DFT results

Compound  Case  Functional  Remark  Result
atomic Cl adsorbed on bare Co(0001)  coverage 1.19 per nm²  vdW-DF2  -  shortest adsorbate–surface Cl–Co distance 2.44 Å
SiH3Cl adsorbate on the Co/Si-terminated CoSi2(110) facet  -  rev-vdW-DF2  some starts fell apart, so it may be short-lived  shortest Cl-Co distance (adsorbate Cl, surface Co) 2.54 Å; adsorbate Si–H bond length 1.49 Å; adsorbate Si–Cl bond length 2.10 Å